Calculated properties

Within r²SCAN, a Ga atom (neighbours O at 1.83, 1.85 and 1.93 Å; H at 1.55 Å; nearest metal Ga at 2.73 Å; 1.55 Å from the defect) at an O vacancy holding one H (charge +1; as H on metal; the missing O was bonded to 3 In and 1 Ga; nearest metals Ga at 1.9 Å, In at 2.5 Å, In at 2.5 Å, In at 2.6 Å and Ga at 3.3 Å) in low-density amorphous structure of InGaZnO$_4$ at 5.53 grams per cubic centimetre (remark: such values missed their lab check; a learned potential made the glass) is found to have a quadrupole interaction constant C_Q of the ⁷¹Ga nucleus of -28.1 MHz and a quadrupolar asymmetry parameter η$_Q$ of 0.55.